Calculated properties

[DFT (PBE)] silver indium selenide (AgInSe2) (P4/nmm), (100) surface, thickness t = 5.9 Å: vacuum work function = 4.71 eV
[PBE+D3(BJ)] tin monoxide (SnO) (Pmn21), 2D sheet, layer count 4: ionization potential = 4.88 eV; vs measured: SnO (P4/nmm): ionisation energy = 4.65 eV (film, p-type, measured in air, photoelectron spectroscopy in air)
[PET-OMAD-S+D3(BJ) (machine-learned potential)] ZrSSe (C2/m): V/N = 21.6 Å3/atom
[PET-MAD-S 1.6+D3(BJ) (machine-learned potential)] NbNO (110) (I41md), thickness t = 4.2 Å: surface energy = 2.03 J/m²
[DFT (PBE)] PtPdGe2 (Pmn21), (010) surface, 11.6 Å film: mean NN distance = 2.519 Å, z_max − z_min of the slab's atomic positions = 10.73 Å, shortest interatomic distance d_min = 2.494 Å
[optB88-vdW] 3R-molybdenum diselenide (R3m), 2D sheet, layer count 3: cleaving energy = 0.43 J/m²
[DFT (PBE)] tungsten carbide (WC) (P63mc), (11-20) surface, thickness t = 9.4 Å: surface energy = 2.04 J/m²; vs measured: WC (P-6m2): mean surface energy = 2.8 J/m²
[PET-OMAD-S (machine-learned potential)] Hf2Ti2C3N (R-3m): second-order elastic constant C44 = 189.8 GPa
[DFT (LDA)] In3P2Sb (P3m1), O replacing P (site 1 of 2), sublattice concentration 1/8 (remark: doubtful): substitution energy E_sub = -1.35 eV
[DFT (PBEsol)] copper gallium telluride (CuGaTe2) (R-3m), (11-20) surface, thickness t = 6.0 Å: electronic DOS in a window of about ±0.2 eV centered on the Fermi energy = 0.761 states/eV per atom
[DFT (PBE)] MoTaSe4 (P-6m2), neutral vacancy on the Mo sublattice, simulation box of 24 atoms: electronic DOS in a window of about ±0.4 eV centered on the Fermi energy = 0.676 states/eV per atom
[rev-vdW-DF2] boron nitride (BN) (P-6m2), 2D sheet, layer count 4 (remark: doubtful): electron affinity = 1.74 eV; vs measured: BN (cubic, F-43m): electron affinity = -0.3 eV
[DFT (PBEsol)] nickel disilicide (NiSi2) (Fm-3m), neutral vacancy on the Si sublattice, supercell size: 24 atoms, chemical potential limit: Si-rich: defect formation energy = 1.04 eV
[PW91] Ga2CO (11-20) (P3m1), thickness t = 9.9 Å (remark: doubtful: it includes the strain energy of another functional's geometry): surface energy = 1.16 J/m²
[DFT (PBE)] Sr2ZrSnO6 (C2/m): V/N = 14.2 Å3/atom
[PET-OMAD-S+D3(BJ) (machine-learned potential)] AlScB10N12 (Imm2): highest Gamma-point phonon wavenumber of the calculated cell = 1600 cm⁻¹
[DFT (PBE)] wurtzite indium phosphide (10-10) (P63mc), thickness t = 10.9 Å: surface energy = 0.50 J/m²; vs measured: InP (F-43m): surface energy = 0.86 J/m² ((110) face, fracture surface energy)
[DFT (PBEsol)] In2AlCu3O6 (010) (C2/m), thickness t = 9.5 Å: mean NN distance = 1.880 Å, z_max − z_min of the slab's atomic positions = 7.688 Å, shortest interatomic distance d_min = 1.810 Å
[MACE-MPA-0 (machine-learned potential)] Ba2TiNbS6 (P-3m1): lowest zone-center optical phonon frequency (negative if imaginary) = -44.24 cm⁻¹
[DFT (PBE)] Si2CGe (Cm), neutral Si antisite on the C site, +2% biaxial strain in the (10-10) plane of the ordered structure, 32-atom supercell, referenced to the pure elements: defect formation energy = -1.15 eV
[DFT (PBEsol)] GeTi3O8 (C2/m), neutral vacancy on the Ge sublattice, supercell size: 48 atoms, reference: pure elements: defect formation energy = 10.21 eV
[DFT (PBEsol)] Sn2CuAu (P3m1), Pb replacing Sn (site 3 of 6), 16.7% Pb-doped: lattice constant a = 4.255 Å, c = 15.80 Å, mean dopant-site bond length (CN = 6) = 2.812 Å, per-atom volume change ΔV/V0 = 1.616 %
[DFT (LDA)] TaCr4NbC6 (Pmmm) (remark: doubtful: it includes the strain energy of another functional's geometry): E_form = -0.09 eV atom⁻¹
[DFT (r2SCAN)] Al4CuPt (100) (I422), thickness t = 9.2 Å: electronic DOS in a window of about ±0.2 eV centered on the Fermi energy = 0.326 states/eV per atom